In2Ga2AlP5 [R3m, #160] / MACE-MPA-0 (machine-learned potential) / formation enthalpy -0.36 eV per atom
TiPtSi2 [Pmn21, #31], (100) surface plane, 6.1 Å slab / GGA-PBE / average nearest-neighbor distance 2.507 Å / vertical distance between the film's topmost and bottommost nuclei 4.313 Å / shortest interatomic distance 2.436 Å